Computed values

| crystal | system | theory | remark | infrared intensity gained (per cell, as that of one line of the same height) [km/mol] |
|---|---|---|---|---|
| dimerized Si(100) slab (2×1 reconstruction, one terminal H per dimer atom) | gain peak (mostly the antisymmetric deformation of CH3 bonded to C) in the infrared difference spectrum (after less before, reacting groups only, field normal to the surface, 20 cm-1 line width) of the step Si-H* + Si(nPr)(OMe)3 → Si-Si(nPr)(OMe)2* + MeOH, lateral cell size 1.2 nm² | r2SCAN+rVV10 | not checked against measurements; the product may have lower forms | 7.6 |